DFT results

r2SCAN+U+V (U and V by linear response) gives Cs2Cr2Cl5F (Cc) (element: Cr) a largest magnetic moment on any atom calculated with r2SCAN+U+V of 3.16 μ_B.

r2SCAN+U+V (U and V by linear response) gives VCrAlS4 (Pmc21) (element: Cr) a largest magnetic moment on any atom calculated with r2SCAN+U+V of 3.06 μ_B.

r2SCAN+U+V (U and V by linear response) gives potassium nickel trichloride (KNiCl3) (Pm-3m) (element: Ni) a largest magnetic moment on any atom calculated with r2SCAN+U+V of 1.74 μ_B.

r2SCAN+U+V (U and V by linear response) predicts that CoCuRbF6 (C2/c) (element: Co) has a largest magnetic moment on any atom calculated with r2SCAN+U+V of 3.12 μ_B.

r2SCAN+U+V (U and V by linear response) gives Cr5F12 (C222) (element: Cr) a largest magnetic moment on any atom calculated with r2SCAN+U+V of 3.16 μ_B.

r2SCAN+U+V (U and V by linear response) predicts that CuMn2F6 (C2/m) (element: Cu) has a largest magnetic moment on any atom calculated with r2SCAN+U+V of 4.23 μ_B.

r2SCAN+U+V (U and V by linear response) predicts that FeCr3S6 (R3) (element: Fe) has a largest magnetic moment on any atom calculated with r2SCAN+U+V of 3.75 μ_B.

r2SCAN+U+V (U and V by linear response) predicts that Cr4FeCuS8 (F-43m) (element: Fe) has a largest magnetic moment on any atom calculated with r2SCAN+U+V of 3.85 μ_B.